Calculated properties

When an In atom (neighbours O at 2.03, 2.10, 2.15, 2.40 and 2.53 Å; H at 1.92 Å; nearest metal Zn at 3.00 Å; 1.92 Å from the defect) at interstitial H (charge -1; as H on metal; nearest metals In at 1.9 Å, In at 2.0 Å, Zn at 3.3 Å, Zn at 3.3 Å and Ga at 3.3 Å) in amorphous InGaZnO4 (a-InGaZnO4) is calculated with HSE06 ΔSCF on r²SCAN geometries (remark: not checked against measurements; a learned potential made the glass; usually not the lowest form at this charge; without the cell's charged background, about 0.2 eV higher per unit of positive charge), the In 3d binding energy relative to the average for indium in the defect-free film is -0.35 eV.